interstitial carbon impurity at the asymmetric Σ75 (3 -4 0)/(2 -11 10) grain boundary with 52.2° misorientation in NiAl (CsCl structure), site no. 1 of 108 in order of increasing energy from a machine-learning potential, 0.81 solutes per nm² / r2SCAN meta-GGA (remark: may depend on the cell's size) / minimum C–Ni separation 1.91 Å / volume of the Voronoi polyhedron around the C solute 8.5 Å^3